Calculated properties

RbRhF5 in Imma
functional: HSE06
theoretical energy gap: 2.69 eV

orthorhombic BaSr₅Ag₆ in Cmmm
functional: r²SCAN
average atomic basin volume of barium from Bader analysis: 29.3 Å^3
average atomic basin volume of strontium from Bader analysis: 21.6 Å^3
average atomic basin volume of silver from Bader analysis: 37.7 Å^3

LaCu2Si in P63/mmc
functional: r²SCAN
average atomic basin volume of lanthanum from Bader analysis: 23.4 Å^3
average atomic basin volume of copper from Bader analysis: 15.6 Å^3
average atomic basin volume of silicon from Bader analysis: 19.7 Å^3

monoclinic MnCrSbF₆ in C2/c
functional: r2SCAN+U
Cr quadrupolar coupling magnitude: 10.9 MHz
highest-frequency Cr NQR line: 5.66 MHz
zz component of the Sb electric-field-gradient tensor in its principal axis system: -82.3 ×10²¹ V/m²
EFG asymmetry parameter η at the Sb site: 0.15
Sb quadrupolar coupling magnitude: 1081 MHz
highest-frequency Sb NQR line: 323 MHz